* Zn4Pd2GaAl (P-6m2): AM05 theoretical bandgap energy 0.00 eV